DFT results

crystal; symmetry; method; CIELAB lightness; redness (a*); yellowness (b*); C*
hexagonal barium zirconium selenide; -; r2SCAN+rVV10; 63; -5; 2; 6
Ti5Mn4Al; P4/mmm; DFT-r2SCAN; 78; 0.00; 1; 1
tetragonal V₂NiSi; P4/mmm; DFT-r2SCAN; 78; 3; 3; 5
cubic VMnFeCo; F-43m; DFT-r2SCAN; 80; -1; 1; 2